1. low-density a-InGaZnO₄ (ρ = 5.53 g/cm³), Zn atom (neighbours O at 1.90, 1.96, 1.98 and 2.05 Å; nearest metal Zn at 3.07 Å; 2.46 Å from the defect) at interstitial H (charge +1; as a hydroxyl; nearest metals Zn at 2.5 Å, Zn at 2.5 Å, In at 2.8 Å, Zn at 3.4 Å and In at 3.5 Å): LAK ΔSCF on r2SCAN geometries (remark: not checked against measurements; a learned potential made the glass; without the cell's charged background, about 0.2 eV higher per unit of positive charge) Zn 2p core-level shift (CLS) from the mean Zn binding energy in the pristine film 0.03 eV